First-principles data

## hexagonal La₂O₃, pair made of a Hf atom occupying a La lattice site and a N atom occupying an O lattice site, lowest-energy configuration for each charge state
HSE06 results
remark: its two charges lie on unlike sites or axes; not checked against measurements
trap level E_t − E_v (3+/0): 2.09 eV

## bare (100) face of diamond, reconstructed 2×1 with symmetric dimers, C atom (in C5H7O2; bonded to O and 2 C, and to C of the surface) of reacted acetylacetone (enol) (split into C5H7O2 (on C) and H (on C)), surface coverage 0.99 nm⁻²
r2SCAN ΔSCF on r2SCAN+rVV10 geometries results
remark: other products may be lower
C 1s core-level binding energy (CLBE, from the surface's pre-adsorption vacuum level, aligned to one measured peak): 291.91 eV
C 1s binding energy shift relative to the substrate peak: 0.96 eV
initial-state component of the C 1s binding energy shift with respect to the substrate line: 0.57 eV
final-state (screening) contribution to the C 1s binding energy shift from the substrate line: 0.39 eV

## SiO₂/GaN system (polar GaN orientations), N atom (bonded to 1 Si at 1.77 Å and 3 Ga at 1.98 to 2.04 Å; bonded to the added Si; 1.4 Å into the GaN from the interface at the Ga face (0001) of GaN) at a Ga dangling bond (backed by three N) with Si in place of the Ga (charge +1; spin moment 1 μB; 0.8 Å into the GaN from the interface at the Ga face (0001) of GaN) in a stack
HSE06 ΔSCF results
remark: atoms' shifts narrowly missed their lab check; one small model of the interface; the mean of any spin-split line
N 1s XPS peak shift towards higher binding energy from the mean peak position inside defect-free GaN: 0.65 eV

## HfO₂ film on the Si(001) substrate, O atom (bonded to 2 Hf at 1.97 Å with an angle of 148°; 1.0 Å from the defect's centre; 2.6 Å into the amorphous HfO2 from the interface) at an O vacancy (charge +2; 2.7 Å into the amorphous HfO2 from the interface) in a stack
HSE06 ΔSCF results
remark: atoms' shifts narrowly missed their lab check; one small model of the interface; includes a wider rearrangement of the stack; atoms move off their sites
O 1s CLS vs. mean BE inside defect-free a-HfO₂: -0.15 eV

## Co substituting for Pt in free-standing monolayer 1T-PtS₂
r2SCAN+rVV10 + spin-orbit coupling results
remark: depends on the cell's size; its spin or shape changed in this method; such values missed their lab check
trap level E_t − E_v (+/0): -0.62 eV
trap depth E_c − E_t (+/0): 2.63 eV
absolute (+1/0) transition level (vacuum level = 0): -7.22 eV

## bond cleavage in CH₃CH₂I* to yield CH₃CHI* and H* on Mo(110) with an acetylacetonate adlayer of 2.3 ligands nm⁻², 1.75 nm² cell, acac: acetylacetonate
optB88-vdW//rev-vdW-DF2 results
remark: the same calculation in rev-vdW-DF2 missed its lab check on clean surfaces' barriers; the layer has a lower arrangement that the search missed; any barrier to entering the layer is left out
transition-state level on the energy profile, with the gas-phase reactant as zero: 0.01 eV

## reaction Mo((CH3)3CN)2(N(CH3)2)2* → Mo((CH3)3CN)2(CH3NCH2)(N(CH3)2)* + H* on Si-terminated tetragonal MoSi2(112) precovered with 3.6 I per nm², in-plane cell area 1.65 nm²
RPBE//rev-vdW-DF2 results
remark: the reactant is unbound in this method, so this means little
activation barrier relative to the adsorbed reactant: 1.61 eV

## gas-phase reaction GeCl₄ + CH₃C(O)OH → GeCl₃OC(CH₃)(O) + HCl
ωB97M-V//ωB97X-D3(BJ) results
remark: this method missed its lab check on activation energies
enthalpy of activation at 298 K (singlet pathway, from separated reactants): 59.1 kJ mol⁻¹